* monoclinic hafnium oxide in P21/c, #14, nitrogen-copper pair (N_{O}–Cu_{i}), charge -1, spin 1/2, on the O site with 4 Hf at a mean 2.20 Å, about C1 symmetry, nucleus: Cu with 3 O at 1.97 to 2.24 Å, 1 N at 2.11 Å and 6 Hf at 2.63 to 2.82 Å, part of the defect and with the most spin: DD-PBE0 on HSE06 geometries (remark: not checked against measurements; this charge is never the stable one) copper-63 quadrupolar coupling constant -11.7 MHz
* low quartz (silica), germanium-copper pair (Ge_{Si}–Cu_{i}), charge 0, spin 1/2, about C1 symmetry, nucleus: Cu with 2 O at 1.93 to 1.98 Å and 1 Ge at 2.33 Å, part of the defect and with the most spin: PBEsol on HSE06 geometries (remark: not checked against measurements; this charge is never the stable one) copper-63 quadrupolar coupling constant 23.5 MHz
* wurtzite zinc oxide, copper-tin pair (Cu_{Zn}–Sn_{Zn}), charge +2, spin 1/2, about C1 symmetry, nucleus: Cu with 4 O at 1.89 to 2.30 Å, part of the defect and with the most spin: DD-PBE0 on HSE06 geometries (remark: not checked against measurements) copper-63 quadrupolar coupling constant 97.9 MHz